Experimentally, GeSe (orthorhombic, Pnma) has a band gap of 1.16 eV. At the OFR2 level, germanium selenide (#38) shows a calculated band gap of 0.0 eV.
At the HSE06 level, the (010) facet of CaRhBi (#62) (7.0 Å thick film) shows a calculated band gap of 0.0 eV.
According to HSE12s, a (110)-oriented slab of Tl5BiTe4 (thickness t ≈ 9 Å (ordered-cell indices), In substitution at the outermost Tl sites) has a calculated band gap of 0.9 eV.
Experiment gives bulk ZnAs2 (P21/c) a band gap of 0.92 eV. According to HSE06, the (001) surface of ZnAs2 (P21/c) (7.8 Å film) has a calculated band gap of 1.4 eV.
At the HSE06 level, the (11-20) facet of YAu2In (#194) (9.4 Å thick film) shows a calculated band gap of 0.0 eV.
At the HSE06 level, the (100) facet of NbMoO4 (#119) (7.9 Å thick film) shows a calculated band gap of 0.0 eV.
According to r2SCAN+D3(BJ), a nanosheet of La2PbI2 (#164) (1L nanosheet) has a calculated band gap of 0.5 eV.
When AgInTe2 (I-42d) is measured, the band gap is 0.99 eV (300 K, indirect, absorption). At the BEEF-vdW level, AgInTe2 (Pmn21) shows a calculated band gap of 0.0 eV.